First-principles data

ωB97M-V//PBE0-D3(BJ) gives the gas-phase reaction AsH2(tBu) + H2O → AsH(tBu)(OH) + H2 (remark: not checked against measurements; the barrier from the reactants' complex may be much higher) an activation enthalpy at 298 K (one step, from separated reactants) of 225.9 kJ/mol, a Gibbs energy of activation at 298 K and 1 bar (one step, from separated reactants) of 271 kJ/mol, a Gibbs energy of activation at 500 K and 1 bar (one step, from separated reactants) of 303 kJ/mol and a Gibbs energy of activation at 700 K and 1 bar (one step, from separated reactants) of 334 kJ/mol.
ωB97X-D3(BJ) gives the product complex of the gas-phase protolysis Ir(acac)(CO)2 + HCl → IrCl(CO)2 + Hacac (singlet; Hacac: acetylacetone (enol), acac: acetylacetonate) a H-O distance (bond that the reaction forms) of 0.99 Å and a H-O Mayer bond order (bond that the reaction forms) of 0.91.